1. tetragonal CrAcLaS₄ [I4mm]: r²SCAN+rVV10 density 5.63 g/cm³, energy above competing phases 63 meV/atom, cohesive energy 5.47 eV/atom
2. tetragonal NiCoP [P4/nmm]: r2SCAN density 7.51 g/cm³, energy above competing phases 35 meV/atom, cohesive energy 4.73 eV/atom, states at Fermi level 0.25 per eV per atom
3. rhombohedral NiTcH₂ [R3̄m]: r2SCAN density 9.04 g/cm³, energy above competing phases 131 meV/atom, cohesive energy 3.81 eV/atom, states at Fermi level 0.69 per eV per atom
4. LiLaBr4 [I41/a]: r²SCAN+rVV10 density 4.45 g/cm³, energy above competing phases 27 meV/atom, cohesive energy 4.05 eV/atom
5. cubic boron nitride: r²SCAN+D4 density 3.52 g/cm³, energy above competing phases 29 meV/atom [lab value: density = 3.45 g/cm³ (zincblende, 298 K)]
6. tetragonal IrI₄F₂ [I4/mmm]: rev-vdW-DF2 density 6.33 g/cm³, energy above competing phases 36 meV/atom, states at Fermi level 0.42 per eV per atom
7. cubic Al₂PtNb [Fm3̄m]: PBE density 9.08 g/cm³, energy above competing phases 291 meV/atom, cohesive energy 5.28 eV/atom, states at Fermi level 1.00 per eV per atom
8. ScNb3Ru4 [Im-3m]: r2SCAN density 9.55 g/cm³, cohesive energy 6.46 eV/atom, states at Fermi level 0.92 per eV per atom
9. orthorhombic La₃B₂N₄ [Immm]: r2SCAN density 6.40 g/cm³, energy above competing phases -17 meV/atom, cohesive energy 6.33 eV/atom, states at Fermi level 0.12 per eV per atom [lab value: density = 6.42 g/cm³ (orthorhombic, calculated from X-ray cell, X-ray diffraction)]
10. PbGe4SiTe6 [P3m1]: r²SCAN+rVV10 density 6.41 g/cm³, energy above competing phases 88 meV/atom, cohesive energy 3.32 eV/atom
11. orthorhombic lithium dihydrogen arsenate [Ama2]: r²SCAN+rVV10 density 3.18 g/cm³, energy above competing phases 45 meV/atom, cohesive energy 4.06 eV/atom
12. tetragonal Ni₂LuGe₂ [I4/mmm]: r2SCAN density 9.43 g/cm³, energy above competing phases -31 meV/atom, cohesive energy 4.93 eV/atom, states at Fermi level 0.59 per eV per atom
13. defect chalcopyrite ZnGa2Se4 [I-4]: r²SCAN+rVV10 density 5.21 g/cm³, energy above competing phases -28 meV/atom, cohesive energy 3.41 eV/atom [lab value: density = 5.21 g/cm³ (defect chalcopyrite, structure uncertain)]
14. rhombohedral Au₂RbCsH₄ [R3̄m]: r2SCAN density 4.76 g/cm³, energy above competing phases 32 meV/atom, cohesive energy 2.48 eV/atom
15. NaCl-type zirconium monophosphide: r²SCAN+rVV10 density 5.52 g/cm³, energy above competing phases 43 meV/atom, cohesive energy 6.29 eV/atom, states at Fermi level 0.45 per eV per atom [lab value: density = 5.43 g/cm³ (α, X-ray)]
16. Tl9Te7 [C2/m]: r²SCAN+rVV10 density 8.77 g/cm³, energy above competing phases 25 meV/atom, cohesive energy 2.70 eV/atom, states at Fermi level 0.26 per eV per atom
17. WMoB2 [Amm2]: r2SCAN density 12.13 g/cm³, cohesive energy 6.94 eV/atom, states at Fermi level 0.404 per eV per atom
18. monoclinic TlSbO₂ [C2/c]: r²SCAN+rVV10 density 7.47 g/cm³, cohesive energy 3.93 eV/atom
19. alpha-bismuth monoiodide: r²SCAN+rVV10 density 6.93 g/cm³, energy above competing phases 13 meV/atom, cohesive energy 2.33 eV/atom
20. AlVO4 [I41/a]: r2SCAN density 3.30 g/cm³, energy above competing phases 185 meV/atom, cohesive energy 5.94 eV/atom
21. KTaWO6 [Cm]: r2SCAN density 6.85 g/cm³, cohesive energy 6.39 eV/atom
22. orthorhombic Pd₂K₅As₂ [Cmcm]: r²SCAN+rVV10 density 3.55 g/cm³, cohesive energy 2.59 eV/atom, states at Fermi level 0.326 per eV per atom
23. tetragonal molybdenum oxytetrachloride [I4]: r²SCAN+D4 density 2.96 g/cm³, energy above competing phases -40 meV/atom
24. rhombohedral Sc₃BC [R3̄m]: r2SCAN density 3.26 g/cm³, cohesive energy 5.77 eV/atom, states at Fermi level 0.56 per eV per atom
25. tetragonal ZnBeRh₂Mg₂ [P4/mmm]: r2SCAN density 6.43 g/cm³, energy above competing phases 150 meV/atom, states at Fermi level 0.35 per eV per atom
26. NaAlSiSe4 [I222]: r²SCAN+rVV10 density 3.60 g/cm³, cohesive energy 3.86 eV/atom
27. rhombohedral Sc₂Se₂S [R3̄m]: r²SCAN+rVV10 density 4.06 g/cm³, cohesive energy 5.36 eV/atom
28. cubic Rh₃Fe [Pm3̄m]: r2SCAN density 11.23 g/cm³, energy above competing phases 17 meV/atom, states at Fermi level 0.87 per eV per atom
29. rock-salt CaO [Fm-3m]: r2SCAN density 3.38 g/cm³, energy above competing phases -965 meV/atom, cohesive energy 5.68 eV/atom [lab value: density = 3.32 g/cm³ (theoretical density), cohesive energy = 5.55 eV per atom]
30. cubic YAgCs₂Cl₆ [Fm3̄m]: r²SCAN+rVV10 density 3.74 g/cm³, energy above competing phases -17 meV/atom, cohesive energy 3.93 eV/atom
31. Na2Ge2AsP [R3m]: PBE density 3.50 g/cm³, energy above competing phases 16 meV/atom, cohesive energy 2.95 eV/atom
32. Hg2SnSe4 [I-4]: r²SCAN+rVV10 density 7.05 g/cm³, energy above competing phases 12 meV/atom, cohesive energy 2.57 eV/atom [lab value: density = 7.13 g/cm³ (thiogallate (defect chalcopyrite), calculated from lattice parameters, X-ray)]